DFT results

A (1 1 0)-oriented surface of BiS₂ in C2/m (top layer Bi, then S, from the bulk band edges) was studied in r2SCAN+rVV10, where its valence band maximum below the vacuum level equals 5.1 eV.

Within HSE06, a (112̄0)-oriented surface of Sn₃GeTe₄ in R3m (top layer half a plane of Sn₂Te₂, then SnGeTe₂, from the bulk band edges) is found to have a valence band maximum below the vacuum level of 4.1 eV.

Within r²SCAN, a (1 1 1̄)-oriented surface of Cu₂B₂SeS₃ in C2 (top layer Se, then CuB, from the bulk band edges) is found to have a valence band maximum below the vacuum level of 5.2 eV.

A (0 0 1)-oriented surface of HfS₂ in P2₁/m (top layer S, then Hf, from the bulk band edges) was studied in r²SCAN, where its valence band maximum below the vacuum level equals 6.9 eV.

Within r²SCAN, a (1 0 1̄)-oriented surface of AgRhF₆ in P1̄ (top layer F, then 2 F, from the bulk band edges) is found to have a valence band maximum below the vacuum level of 8.0 eV.

Within r²SCAN, a (1 0 1)-oriented surface of LiLa₂HO₃ in Immm (top layer half a plane of LiO, then O, from the bulk band edges) is found to have a valence band maximum below the vacuum level of 4.3 eV.

Within r2SCAN+rVV10, a (1 0 0)-oriented surface of ScOI in C2/m (top layer I, then I and 2 Sc, from the bulk band edges) is found to have a valence band maximum below the vacuum level of 6.0 eV.

Within HSE06, a (1 0 0)-oriented surface of AgSbO(SeO₃)₂ in Cmcm (top layer Se, then O, from the bulk band edges) is found to have a valence band maximum below the vacuum level of 5.9 eV.